Simulation summary

[rigid-ion Morse (force field)] SrCaTiSnO6 (P4mm, #99): shear modulus (VRH average) = 96.17 GPa, polycrystalline Young's modulus (Hill) = 241.1 GPa, stiffness matrix element C11 = 283.4 GPa, stiffness matrix element C12 = 101.2 GPa, stiffness matrix element C13 = 101.8 GPa, stiffness matrix element C33 = 290.3 GPa
[MS2] MnCoB2 (manganese cobalt boride) (Pmn21, #31), uniaxial strain ∥ [100]: +1.6%: N(E) within ~0.2 eV of E_F = 0.433 states/eV per atom, near-E_F spin polarization = -44.84 %, maximum local spin moment = 1.898 μB
[PBE+U] Gd-Ru-Rh compound Gd3RuRh4 (Cmcm, #63): E_form = -0.41 eV atom⁻¹
[r2SCAN+D3(BJ)] Bi (Pmma), started as P2/m (remark: doubtful: it includes the strain energy of another functional's geometry): relative total energy (Pmma phase taken as zero) = 0.020 meV per atom
[Stillinger-Weber (force field)] ordered W0.25Mo0.75S2, atomically thin sheet, uniaxially strained by +3% along a shortest lattice vector: energy relative to the unstrained structure = 7.799 meV per atom, uniaxial membrane stress (negative in compression) = 2.900 N/m
[SevenNet-l3i5 (machine-learned potential)] ordered W0.75Mo0.25O3 (P4/mmm, #123), uniaxial strain ∥ [001]: -3%: energy relative to the unstrained structure = 25.22 meV per atom, uniaxial tensile stress (negative in compression) = -19.50 GPa
[PBE0] monoclinic HfO2 (P21/c), -0.5% biaxial strain in the (100) plane: theoretical band-gap energy = 6.28 eV; vs measured: unstrained HfO2 (monoclinic, P21/c): band gap 6.0 eV (approximate)
[r2SCAN] Ti2Fe4SnC (titanium iron tin carbide) (P4/mmm, #123), -1.2% equibiaxial strain in (100): V/N = 11.5 Å³/atom
[PBE] Pb2SbVO6 (Amm2, #38): net magnetic moment μ = 0.15 μ_B/atom
[PBEsol] CaY2CrO6 (calcium yttrium chromium oxide) (R-3, #148), -1% equibiaxial strain in (0001): ε_⊥ (normal to the (0001) plane) = 0.542 %
[SevenNet-l3i5 (machine-learned potential)] CuSnAlAs2 (copper tin aluminum arsenide) (Pmmm, #47): V/N = 24.0 Å³/atom
[LDA] Mg6SeTe5 (P3m1, #156): V/N = 31.8 Å³/atom
[PBE] ReMoSe2S2 (P3m1, #156): theoretical band-gap energy = 0.00 eV
[PBE] ordered Ge0.25Si0.75 (P2/m, #10), uniaxial strain ∥ [100]: -1%: lattice parameter a = 6.380 angstrom, b = 3.914 angstrom, lattice constant c = 6.760 angstrom, density = 3.087 g cm⁻³, ⟨d_NN⟩ = 2.373 angstrom, minimum distance from Si to its nearest neighbors = 2.341 angstrom
[PBE] ordered In0.25Ga0.75As0.5Sb0.5 (Pm, #6), -1% equibiaxial strain in (001): lattice parameter a = 7.417 angstrom, b = 4.262 angstrom, lattice constant c = 7.526 angstrom, density = 5.304 g cm⁻³, ⟨d_NN⟩ = 2.581 angstrom, minimum distance from Ga to its nearest neighbors = 2.533 angstrom
[rev-vdW-DF2] HfSi3C2Ge2 (P3m1, #156): density = 5.935 g cm⁻³, ⟨d_NN⟩ = 2.168 angstrom, lattice parameter a = 3.099 angstrom, lattice constant c = 29.07 angstrom, average distance from the Hf site to its first coordination shell = 2.906 angstrom
[PBE] In2Ga3AlSb6 (indium gallium aluminum antimonide) (P3m1, #156), sheared by +4.5% between the [1-100] and [11-20] axes: ⟨d_NN⟩ = 2.714 angstrom, minimum distance from Ga to its nearest neighbors = 2.685 angstrom, maximum first-shell Ga–neighbour separation r_max = 2.761 angstrom
[PBEsol] PbZn5Se3Te3 (P3m1, #156) (remark: without LO-TO splitting): ω_max(Γ) = 221 1/cm
[LAK] MgHgZn3S5 (R3m): theoretical minimum vertical band gap = 1.650 eV
[r2SCAN] TiTaNb2N4 (P3m1), +3% biaxial strain in the (0001) plane: theoretical band-gap energy = 0.00 eV
[PBEsol] Mg3Fe3As4 (P-43m) (remark: not the ground state): near-E_F spin polarization = -36.99 %, maximum local spin moment = 1.341 μB
[LDA] HgTe (P3221) (remark: doubtful: it relaxed to a cell whose proportions differ from the given one's by over 8%): shear modulus (VRH average) = 17.18 GPa, polycrystalline Young's modulus (Hill) = 20.91 GPa, stiffness matrix element C11 = 26.00 GPa, stiffness matrix element C12 = -24.34 GPa, stiffness matrix element C13 = 1.33 GPa, stiffness matrix element C33 = 54.26 GPa; vs measured: HgTe (F-43m): shear modulus 14.6 GPa (290 K, Hill average from single-crystal stiffnesses), Young's modulus 39.4 GPa (290 K, Hill average from single-crystal stiffnesses)
[PBE+D3(BJ)] W2In2PSi (Amm2, #38): N(E) within ~0.2 eV of E_F = 0.482 states/eV per atom
[PBE0] ordered BaHf0.5Ti0.5O3 (Fm-3m, #225) (remark: doubtful: the cells may differ in a second way, such as a distortion that only some of them made, so their differences needn't come from the stated change): theoretical band-gap energy = 4.71 eV; vs measured: BaHf0.5Ti0.5O3 (alloy, amorphous): optical gap 4.6 eV (film, spectroscopic ellipsometry)
[PBE] In2GaAl3N6 (Cm), -0.75% biaxial strain in the (001) plane: energy relative to the unstrained structure = 1.369 meV per atom, direction-averaged in-plane stress σ_ip (positive for tension) = -2.268 GPa
[PBE+D3(BJ)] GaNbS4 (gallium niobium sulfide) (P2/m, #10): E_form = -0.77 eV atom⁻¹
[r2SCAN+SOC] ScBN2 (R3m, #160), lattice fixed to that of InBN2: theoretical band-gap energy = 2.75 eV
[r2SCAN] ordered Hf0.5Ti0.5IrSi2 (Pm, #6), under 4.5 GPa: theoretical band-gap energy = 0.00 eV
[revPBE] ordered Cd0.8Hg0.2Te (R3m, #160), -0.8% equibiaxial strain in (0001): V/N = 37.8 Å³/atom
[PBEsol] Sr-Pb compound SrPb (Cmcm, #63): theoretical band-gap energy = 0.00 eV
[HSE06] orthorhombic silicon disulfide (Ibam, #72), uniaxial strain ∥ [010]: -2.25%: theoretical band-gap energy = 3.73 eV
[PBEsol] CaAl2ZrO6 (I-42m), at 5 GPa: lattice parameter a = 5.091 angstrom, lattice constant c = 7.352 angstrom, density = 4.902 g cm⁻³, ⟨d_NN⟩ = 1.936 angstrom, average Ca-site bond length (20 nearest neighbors) = 2.812 angstrom